Calculated properties

Q: What does DD-PBE0 give for chlorine incorporated in place of oxygen in an amorphous Ga-Zn-O network (Ga-to-Zn ratio of 1 to 1) (O site originally coordinated by two Ga at 1.86 and 1.87 Å and one Zn at 1.93 Å) (remark: a learned potential made the glass; not checked against measurements; one site in one model)?
A: The Fermi level, counted upwards from the conduction band minimum, at which the ion takes two electrons and parts into a neutral O vacancy and a distant ion (charge +1) is -0.96 eV.